HSE06 run on La2NiPt3Sb4 (space group P-4m2) finished: calculated VBM–CBM gap = 0.00 eV
HSE06 run on AgLi2I3 (space group Cc, #9) finished: calculated VBM–CBM gap = 4.13 eV
r2SCAN+rVV10 run on C12H16Br2N4NiO4 (space group P21/c, #14) finished: calculated VBM–CBM gap = 2.33 eV
HSE06 run on Pu2PaO8 (space group P1, #1) finished: calculated VBM–CBM gap = 2.36 eV
r2SCAN run on Sn12SrNa10 (space group I-43m, #217) finished: calculated VBM–CBM gap = 0.94 eV
HSE06 run on AuPtCl4 (space group P-1, #2) finished: calculated VBM–CBM gap = 1.43 eV
r2SCAN+rVV10 run on BaRhAuSb2 (space group P4/nmm) finished: calculated VBM–CBM gap = 0.00 eV
r2SCAN+rVV10 run on AgCsB2Cl8 (space group P-3, #147) finished: calculated VBM–CBM gap = 4.60 eV